DFT results

r2SCAN+rVV10 predicts that cubic ZrIrBi (F-43m) has a theoretical density of 12.35 g/cm^3, a decomposition energy ΔEd (compound minus competing phases) of -143 meV/atom and a cohesive energy of 6.15 eV per atom. r2SCAN+rVV10 gives trigonal Tl2GeAs2S6 (P-3) a theoretical density of 5.23 g/cm^3, a decomposition energy ΔEd (compound minus competing phases) of 31 meV/atom and a cohesive energy of 3.34 eV per atom. DFT (r2SCAN) predicts that GdFeAl4 (Pmma) has a theoretical density of 5.15 g/cm^3, a decomposition energy ΔEd (compound minus competing phases) of 43 meV/atom, a cohesive energy of 4.23 eV per atom and a DOS at the Fermi level of 0.46 per eV per atom. r2SCAN+rVV10 predicts that Ge7SiTe8 (Fm-3m) has a theoretical density of 6.23 g/cm^3, a decomposition energy ΔEd (compound minus competing phases) of 85 meV/atom and a cohesive energy of 3.32 eV per atom. As measured, Co2Al5 (P63/mmc) has a density of 4.329 g/cm³ (X-ray). DFT (r2SCAN) gives Co2Al5 (P63/mmc) a theoretical density of 4.47 g/cm^3, a decomposition energy ΔEd (compound minus competing phases) of -17 meV/atom, a cohesive energy of 4.32 eV per atom and a DOS at the Fermi level of 0.12 per eV per atom. DFT (r2SCAN) predicts that monoclinic V3WMo (C2/m) has a theoretical density of 10.14 g/cm^3, a decomposition energy ΔEd (compound minus competing phases) of 10 meV/atom, a cohesive energy of 5.61 eV per atom and a DOS at the Fermi level of 1.01 per eV per atom. DFT (r2SCAN) predicts that cubic sodium magnesium hydride (Pm-3m) has a theoretical density of 1.49 g/cm^3, a decomposition energy ΔEd (compound minus competing phases) of 18 meV/atom and a cohesive energy of 2.24 eV per atom. r2SCAN+U predicts that MgVO2 (R-3m) has a theoretical density of 4.61 g/cm^3 and a decomposition energy ΔEd (compound minus competing phases) of -1 meV/atom. DFT (r2SCAN) gives orthorhombic ZrTi2O (Cmmm) a theoretical density of 5.69 g/cm^3, a decomposition energy ΔEd (compound minus competing phases) of -33 meV/atom, a cohesive energy of 6.03 eV per atom and a DOS at the Fermi level of 0.57 per eV per atom. DFT (r2SCAN) gives cubic La12Ni6Te (Im-3) a theoretical density of 6.56 g/cm^3, a decomposition energy ΔEd (compound minus competing phases) of 25 meV/atom, a cohesive energy of 4.43 eV per atom and a DOS at the Fermi level of 1.25 per eV per atom. DFT (r2SCAN) gives orthorhombic MnFeAl12 (Amm2) a theoretical density of 3.47 g/cm^3, a decomposition energy ΔEd (compound minus competing phases) of 8 meV/atom, a cohesive energy of 3.77 eV per atom and a DOS at the Fermi level of 0.24 per eV per atom. DFT (r2SCAN) predicts that rhombohedral Mg3Rh3Ge (R-3m) has a theoretical density of 6.75 g/cm^3, a decomposition energy ΔEd (compound minus competing phases) of 22 meV/atom, a cohesive energy of 4.19 eV per atom and a DOS at the Fermi level of 0.16 per eV per atom.